crystal	space group	system	theory	remark	energy of cleavage [J/m²]
titanium chloride TiCl2	C2/m, #12	2D slab, 1 monolayer	rev-vdW-DF2	-	0.25
plutonium bromide PuBr3	Cmcm, #63	2D slab, 2 layers thick	r²SCAN+D3(BJ)	doubtful: the cells may be in different spin or electronic states, so their differences needn't come from the stated change	0.26
GeAs2	Pbam, #55	2D slab, 2 layers thick	r²SCAN+D3(BJ)	-	0.39
CrClBr2	C2/m, #12	2D slab, 1 monolayer	rev-vdW-DF2	-	0.21
Pt4S3Se5	Cm, #8	2D slab, 1 monolayer	r²SCAN+D3(BJ)-ATM	-	0.31
Sb4S2SeTe3	Cm, #8	2D slab, 2 layers thick	r²SCAN+D3(BJ)	-	0.37
HfSnS2Te2	P2/m, #10	2D slab, 1 monolayer	rev-vdW-DF2	-	0.29
HfSbSe4	C2/m	sheet, 1 layer	optB88-vdW	-	0.36
CaMgP2Se6	R3, #146	2D slab, 1 monolayer	MACE-MPA-0+D3(BJ) (machine-learned potential)	-	0.30
zirconium vanadium selenide Zr2VSe6	R-3, #148	2D slab, 1 monolayer	r²SCAN+D3(BJ)	-	0.39
zirconium tin selenide ZrSn3Se8	P2/m, #10	2D slab, 2 layers thick	rVV10	-	0.39
Zr4S7Se	Cm, #8	2D slab, 3 layers thick	r²SCAN+D3(BJ)	-	0.39
Ca2FeO3Br	P4/nmm, #129	2D slab, 1 monolayer	rVV10	not the ground state	0.35
InGa3Se3S	Pm, #6	2D slab, 1 monolayer	r²SCAN+D3(BJ)	-	0.29
PtSSe	Pm, #6	2D slab, 1 monolayer	HSE06+D3	-	0.34
α-SnO	P4/nmm, #129	2D slab, 1 monolayer	rev-vdW-DF2	-	0.41
molybdenum rhenium sulfide MoReS4	Pc, #7	2D slab, 1 monolayer	r²SCAN+D3(BJ)	-	0.46
ε-InSe	P-6m2	sheet, 2 layers	r²SCAN+D3(BJ)	-	0.25
InSiTe3	P-31m, #162	2D slab, 3 layers thick	HSE06+D3	-	0.21
LaHCl2	R3m, #160	2D slab, 3 layers thick	HSE06+D3	-	0.17
cobalt rhenium oxide CoRe2O8	P-3m1, #164	2D slab, 2 layers thick	rev-vdW-DF2	-	0.38
Al2Si2P3Br3	P31m, #157	2D slab, 1 monolayer	PET-OMAD-S+D3(BJ) (machine-learned potential)	-	0.38
manganese iron sulfide MnFeS2	P-4m2, #115	2D slab, 4 layers thick	rVV10	doubtful	0.46
IrSF	P3m1, #156	2D slab, 2 layers thick	SevenNet-l3i5+D3(BJ) (machine-learned potential)	-	0.49
BiNO4	Aem2, #39	2D slab, 2 layers thick	HSE06+D3	-	0.18
CoTeI	C2/m, #12	2D slab, 1 monolayer	LDA+U	-	0.15
NbSe2Cl2	P-1, #2	2D slab, 1 monolayer	rVV10	-	0.31
HfSeTe	P-3m1, #164	2D slab, 3 layers thick	r²SCAN+D3(BJ)	-	0.35
zirconium molybdenum telluride ZrMoTe4	Cm, #8	2D slab, 2 layers thick	r²SCAN+rVV10	-	0.41
zirconium molybdenum selenide ZrMoSe4	Cm, #8	2D slab, 2 layers thick	rVV10	-	0.47
MoSeTe	Pnnm, #58	2D slab, 2 layers thick	r²SCAN+D3(BJ)	-	0.46
Po2Bi2S	R-3m	sheet, 1 layer	rev-vdW-DF2	-	0.34